Simulation summary

According to HSE, orthorhombic ordered Cd<sub>0.2</sub>Zn<sub>0.8</sub>O (No. 33) has a formation energy of -1.4 eV/atom. According to r²SCAN, tetragonal Nb<sub>2</sub>ReAu (No. 129) has a formation energy of -0.2 eV/atom.